DFT results

Within r2SCAN+U, quasi-harmonic to first order, TaMo2B3O12 (space group I41/amd) is found to have a r2SCAN+U mean linear CTE at 300 K of 3.0 10⁻⁶/K, an average linear CTE (300–1000 K, r2SCAN+U) of 4.5 10⁻⁶/K, a r2SCAN+U Grüneisen parameter γ at 300 K of 0.83 and a r2SCAN+U thermal pressure coefficient at 300 K of 2.28 MPa/K. Nd7Mn9O28 (space group Pm) was studied in r2SCAN+U, quasi-harmonic to first order, where its r2SCAN+U mean linear CTE at 300 K equals 7.0 10⁻⁶/K, its average linear CTE (300–1000 K, r2SCAN+U) equals 8.5 10⁻⁶/K, its r2SCAN+U Grüneisen parameter γ at 300 K equals 1.39 and its r2SCAN+U thermal pressure coefficient at 300 K equals 3.77 MPa/K. calcium manganese oxide (CaMn₄O₅) (space group R3̄m) was studied in r2SCAN+U, quasi-harmonic to first order, where its r2SCAN+U mean linear CTE at 300 K equals 13.3 10⁻⁶/K, its average linear CTE (300–1000 K, r2SCAN+U) equals 14.5 10⁻⁶/K, its r2SCAN+U Grüneisen parameter γ at 300 K equals 1.89 and its r2SCAN+U thermal pressure coefficient at 300 K equals 5.82 MPa/K. magnesium iron titanium oxide (MgFeTi₄O₁₀) (space group Amm2) was studied in r2SCAN+U, quasi-harmonic to first order, where its r2SCAN+U mean linear CTE at 300 K equals 6.2 10⁻⁶/K, its average linear CTE (300–1000 K, r2SCAN+U) equals 7.7 10⁻⁶/K, its r2SCAN+U Grüneisen parameter γ at 300 K equals 1.21 and its r2SCAN+U thermal pressure coefficient at 300 K equals 3.23 MPa/K. samarium molybdenum oxide (Sm₇Mo₇O₃₀) (space group R3̄) was studied in r2SCAN+U, quasi-harmonic to first order, where its r2SCAN+U mean linear CTE at 300 K equals 7.3 10⁻⁶/K, its average linear CTE (300–1000 K, r2SCAN+U) equals 8.3 10⁻⁶/K, its r2SCAN+U Grüneisen parameter γ at 300 K equals 1.21 and its r2SCAN+U thermal pressure coefficient at 300 K equals 3.06 MPa/K. Within r2SCAN+U, quasi-harmonic to first order, cesium nickel oxide (Cs₃NiO₃) (space group P2₁/c) is found to have a r2SCAN+U mean linear CTE at 300 K of 21.8 10⁻⁶/K, a r2SCAN+U Grüneisen parameter γ at 300 K of 1.18 and a r2SCAN+U thermal pressure coefficient at 300 K of 1.86 MPa/K. lithium copper oxide (LiCuO₂) (space group I4₁/amd) was studied in r2SCAN+U, quasi-harmonic to first order, where its r2SCAN+U mean linear CTE at 300 K equals 16.1 10⁻⁶/K, its average linear CTE (300–1000 K, r2SCAN+U) equals 18.8 10⁻⁶/K, its r2SCAN+U Grüneisen parameter γ at 300 K equals 1.62 and its r2SCAN+U thermal pressure coefficient at 300 K equals 6.15 MPa/K. BaMnO₃ (barium manganite) (space group P6₃cm) was studied in r2SCAN+U, quasi-harmonic to first order, where its r2SCAN+U mean linear CTE at 300 K equals 8.9 10⁻⁶/K, its average linear CTE (300–1000 K, r2SCAN+U) equals 10.0 10⁻⁶/K, its r2SCAN+U Grüneisen parameter γ at 300 K equals 0.85 and its r2SCAN+U thermal pressure coefficient at 300 K equals 1.98 MPa/K. Be3Fe2Si6O18 (space group P6/mcc) was studied in r2SCAN+U, quasi-harmonic to first order, where its r2SCAN+U mean linear CTE at 300 K equals -0.4 10⁻⁶/K, its average linear CTE (300–1000 K, r2SCAN+U) equals 1.1 10⁻⁶/K, its r2SCAN+U Grüneisen parameter γ at 300 K equals -0.11 and its r2SCAN+U thermal pressure coefficient at 300 K equals -0.22 MPa/K.